Simulation summary

Within HSE06 hybrid DFT, InY2Si (No. 38) is found to have an electronic density of states near the Fermi level (within about 0.2 eV) of 0.554 states/eV per atom.